Q: What does TM give for Ru6Al4SiGe (C2/m)?
A: The N(E) within ~0.4 eV of E<sub>F</sub> is 0.567 states/eV per atom.

Q: What does DFT (r2SCAN) give for Si<sub>6</sub>C<sub>5</sub>Sn (P3m1)?
A: The N(E) within ~0.4 eV of E<sub>F</sub> is 0.221 states/eV per atom.

Task: estimate the DFT-PBEsol result for the Sr-Pb compound SrPb<sub>2</sub> (P2<sub>1</sub>/m).
Answer: N(E) within ~0.4 eV of E<sub>F</sub> 0.207 states/eV per atom

Task: estimate the rVV10 result for C12H36Br2P4Tc (I-42m) (at 2 GPa).
Answer: N(E) within ~0.4 eV of E<sub>F</sub> 0.056 states/eV per atom, spin polarization near E<sub>F</sub> -81.51 % and max. atomic spin moment m<sub>s</sub> 0.680 μ_B

Q: What does DFT-PBEsol give for PtGeNiSi<sub>3</sub> (Pm) (constrained to the PtPdNiSi<sub>3</sub> lattice)?
A: The N(E) within ~0.4 eV of E<sub>F</sub> is 0.314 states/eV per atom.

Task: estimate the DFT (LDA) result for Cu4AlInS6 (Cm) (+2% uniaxial strain along [001], other dimensions held).
Answer: N(E) within ~0.4 eV of E<sub>F</sub> 0.524 states/eV per atom

Q: What does DFT (r2SCAN) give for the iridium aluminum oxide IrAlO<sub>4</sub> (I4<sub>1</sub>md)?
A: The N(E) within ~0.4 eV of E<sub>F</sub> is 0.305 states/eV per atom.

Q: What does DFT (r2SCAN) give for FeAl5 (P-62m) (no spin)?
A: The N(E) within ~0.4 eV of E<sub>F</sub> is 0.475 states/eV per atom and the E − E<sub>FM</sub> (reference started ferromagnetic) is 59.16 meV per Fe atom.

Q: What does DFT (r2SCAN) give for HfCo2Sn (P42/mmc)?
A: The N(E) within ~0.4 eV of E<sub>F</sub> is 0.287 states/eV per atom, the spin polarization near E<sub>F</sub> is 76.74 % and the max. atomic spin moment m<sub>s</sub> is 1.214 μ_B.

Task: estimate the DFT (r2SCAN) result for In8NAs4Sb3 (R3m).
Answer: N(E) within ~0.4 eV of E<sub>F</sub> 0.084 states/eV per atom

Task: estimate the OFR2 result for the Hf-Ti-Pd compound HfTiPd<sub>4</sub> (P4/mmm).
Answer: N(E) within ~0.4 eV of E<sub>F</sub> 0.588 states/eV per atom

Task: estimate the DFT-PBEsol result for the Sc-Ni-Zn-Au compound Sc<sub>2</sub>Ni<sub>8</sub>ZnAu (P-4m2).
Answer: N(E) within ~0.4 eV of E<sub>F</sub> 0.898 states/eV per atom

Task: estimate the DFT (r2SCAN) result for AlGaNAs (Pmm2) (Pmm2 order with 67% unlike pairs).
Answer: N(E) within ~0.4 eV of E<sub>F</sub> 0.116 states/eV per atom and relative energy taking the Pmm2 atomic ordering with 44% unlike-species pairs as zero -5.186 meV atom⁻¹

Task: estimate the TM result for the tin tantalum vanadium sulfide SnTaVS<sub>6</sub> (P312).
Answer: N(E) within ~0.4 eV of E<sub>F</sub> 0.461 states/eV per atom, spin polarization near E<sub>F</sub> 54.68 % and max. atomic spin moment m<sub>s</sub> 1.325 μ_B

Task: estimate the hybrid DFT (HSE06) result for MgSiB<sub>4</sub> (Cmmm).
Answer: N(E) within ~0.4 eV of E<sub>F</sub> 0.121 states/eV per atom

Q: What does r2SCAN+SOC give for Sc3Hf2TaIr6 (Cmmm)?
A: The N(E) within ~0.4 eV of E<sub>F</sub> is 0.599 states/eV per atom.

Q: What does DFT (r2SCAN) give for La<sub>8</sub>P<sub>3</sub>NS<sub>3</sub> (R-3m)?
A: The N(E) within ~0.4 eV of E<sub>F</sub> is 0.597 states/eV per atom.

Q: What does vdW-DF-C09 give for the Ir-Sn compound IrSn (P2<sub>1</sub>/c) (remark: doubtful: the average over energy may be far from the value at the Fermi level itself, and can even change the other way)?
A: The N(E) within ~0.4 eV of E<sub>F</sub> is 0.264 states/eV per atom.

Q: What does DFT-PBEsol give for Na<sub>3</sub>Li<sub>3</sub>Zn<sub>2</sub>NiO<sub>6</sub> (P31m) (remark: doubtful: the average over energy may be far from the value at the Fermi level itself, and can even change the other way)?
A: The N(E) within ~0.4 eV of E<sub>F</sub> is 0.256 states/eV per atom.

Task: estimate the hybrid DFT (HSE06) result for the barium tantalum carbide BaTa<sub>4</sub>C<sub>6</sub> (P4/mmm) (+2% [110] uniaxial strain).
Answer: N(E) within ~0.4 eV of E<sub>F</sub> 0.346 states/eV per atom

Task: estimate the DFT (r2SCAN) result for the copper lead fluoride CuPbF<sub>6</sub> (P3).
Answer: N(E) within ~0.4 eV of E<sub>F</sub> 0.235 states/eV per atom, spin polarization near E<sub>F</sub> -66.09 %, max. atomic spin moment m<sub>s</sub> 0.979 μ_B and energy relative to the ordered R-3 structure 20.03 meV atom⁻¹

Q: What does HISS give for the chromium gallium carbide Cr<sub>3</sub>GaC<sub>2</sub> (P6<sub>3</sub>/mmc)?
A: The N(E) within ~0.4 eV of E<sub>F</sub> is 0.174 states/eV per atom, the spin polarization near E<sub>F</sub> is 57.07 % and the max. atomic spin moment m<sub>s</sub> is 2.845 μ_B.

Q: What does rev-vdW-DF2 give for the niobium telluride NbTe<sub>2</sub> (P6<sub>3</sub>/mmc) (+2% (0001) biaxial strain)?
A: The N(E) within ~0.4 eV of E<sub>F</sub> is 0.681 states/eV per atom, the energy difference ΔE with respect to the unstrained lattice is 7.596 meV atom⁻¹ and the average in-plane stress (tensile positive) is 2.392 GPa.

Q: What does DFT (LDA) give for Na<sub>2</sub>VS<sub>2</sub>F (C2/m) (under an applied pressure of 16 GPa)?
A: The N(E) within ~0.4 eV of E<sub>F</sub> is 0.323 states/eV per atom and the max. atomic spin moment m<sub>s</sub> is 0.000 μ_B.

Q: What does AM05 give for the nickel silicide NiSi (Pmmn)?
A: The N(E) within ~0.4 eV of E<sub>F</sub> is 0.281 states/eV per atom.

Q: What does AM05 give for the Y-Ru-Sn compound YRu<sub>4</sub>Sn<sub>6</sub> (I-42m)?
A: The N(E) within ~0.4 eV of E<sub>F</sub> is 0.582 states/eV per atom.

Task: estimate the DFT (r2SCAN) result for FePtPd2 (P3m1) (spins parallel).
Answer: N(E) within ~0.4 eV of E<sub>F</sub> 0.811 states/eV per atom, spin polarization near E<sub>F</sub> -21.66 % and max. atomic spin moment m<sub>s</sub> 3.160 μ_B

Q: What does mBEEF give for the vanadium molybdenum tantalum selenide VMo<sub>2</sub>TaSe<sub>8</sub> (P3m1) (+0.75% [11-20] uniaxial strain)?
A: The N(E) within ~0.4 eV of E<sub>F</sub> is 0.177 states/eV per atom, the spin polarization near E<sub>F</sub> is 5.39 % and the max. atomic spin moment m<sub>s</sub> is 1.328 μ_B.

Q: What does AM05 give for the Mg-Mn-Ru compound MgMnRu<sub>2</sub> (R-3m)?
A: The N(E) within ~0.4 eV of E<sub>F</sub> is 1.114 states/eV per atom and the max. atomic spin moment m<sub>s</sub> is 2.368 μ_B.

Task: estimate the DFT (r2SCAN) result for Ag<sub>3</sub>TeSe<sub>4</sub> (C2/m).
Answer: N(E) within ~0.4 eV of E<sub>F</sub> 0.425 states/eV per atom and relative energy taking the C2/m atomic ordering with 42% unlike-species pairs as zero 0.004 meV atom⁻¹

Task: estimate the HSE06+D3(BJ) result for W3ZrS6Te2 (Imm2) (+2% uniaxial strain along [001], other dimensions held).
Answer: N(E) within ~0.4 eV of E<sub>F</sub> 0.228 states/eV per atom, energy difference ΔE with respect to the unstrained lattice 4.843 meV atom⁻¹ and tension-positive uniaxial stress 3.930 GPa

Task: estimate the DFT-PBEsol result for MoZrTi2O8 (P422) (at 1.5 GPa).
Answer: N(E) within ~0.4 eV of E<sub>F</sub> 0.238 states/eV per atom, spin polarization near E<sub>F</sub> 43.11 % and max. atomic spin moment m<sub>s</sub> 1.507 μ_B